First-principles data

tetragonal Ta4Si3GeS4 [I-42m] was studied in SCAN, where its density of states within about 0.4 eV of the Fermi level equals 0.384 states/eV per atom.

Within SevenNet-l3i5 (machine-learned potential), TlSeO3F [P21/m] is found to have a volume of 17.2 Å³ per atom.